Simulation summary

Q: What does ωB97M-V/SMD//B3LYP-D4 give for the second transition state in the aqueous cleavage of the Si-N bond of SiF3-NHSi(CH3)3 (a cluster model of SiCN) by water (helped by H3PO4) (3 further explicit waters, etchant at 1 mol/L, associative path; at this point: H transfer)?
A: The Wiberg bond index (WBI) for the Si-N bond to the departing group is 0.68, the net atomic charge of the silicon centre from intrinsic atomic orbitals is 1.97 e and the net atomic charge of the leaving N from IAO population analysis is -1.09 e.

Task: estimate the ωB97M-V/SMD//B3LYP-D4 result for the first transition state for cleavage of the Si-N bond in the silicon nitride cluster model Si(OH)3-NHSiH3 by aqueous HF2⁻ (6 further explicit waters, etchant at 1 mol/L, associative path; at this point: Si-F forms).
Answer: Wiberg bond index (WBI) for the Si-N bond to the departing group 0.51, net atomic charge of the silicon centre from intrinsic atomic orbitals 1.88 e, net atomic charge of the leaving N from IAO population analysis -0.96 e and WBI(Si–F, forming) 0.16